Computed values

crystal & symmetry & case & functional & remark & calculated E_gap [eV] & experiment \\
\hline
GeSnSSe & R3m & (11-20) surface, 8.0 Å film & HSE06@PBE & - & 1.41 & - \\
ordered Ge₀.₁₂₅Si₀.₈₇₅ & Cmm2 & (010) face, hydrogen-terminated film, 9.5 Å thick & HSE06@PBE & - & 1.31 & - \\
2H-SiC & P6₃mc & (10-10) face, hydrogen-terminated film, 13.4 Å thick & HSE06@PBE & - & 3.60 & bulk SiC (2H, P63mc): band gap 3.2 eV \\
Sc2AlBP4 & Cm & - & r²SCAN & - & 0.32 & - \\
GeSiO4 & Cmmm & (010) surface, 9.2 Å film & PBE+D3 & - & 2.03 & - \\
CaF₂ & - & thin (111)-oriented layer, ca. 9 Å thick, outermost fluorine exchanged for chlorine & HSE06 & - & 6.91 & - \\
PtNi4Al5 & P4/mmm & (110) surface, 6.1 Å film & r²SCAN & - & 0.00 & - \\
Sr₂TiSnO₆ & I4/m & (100) face, 5.6 Å slab & PBEsol & - & 3.08 & - \\
SrH₂ & Fm-3m & (311) face, 10.6 Å slab & HSE06@PBE & - & 2.82 & - \\
TiPtSi & Pnma & (010) face, 7.6 Å slab & HSE06 & - & 0.00 & - \\
EuLu3Hg2Cd2 & P-4m2 & - & SCAN & - & 0.00 & - \\
Pd & Fm-3m & - & PBEsol+SOC & - & 0.00 & band gap 0 eV (a metal, no gap) \\
α-CdSO₄ & - & (100) face, 13.2 Å slab & HSE06@PBE & - & 4.59 & - \\
ZrFe₆Si₃Ge₃ & P3m1 & - & PBEsol & not the ground state & 0.00 & - \\
Ga2PAs & R3m & - & LDA & - & 1.02 & GaP0.5As0.5 (alloy, F-43m): band gap 2.05 eV \\
MgSn₃O₄ & Amm2 & - & PBE0 & - & 2.47 & - \\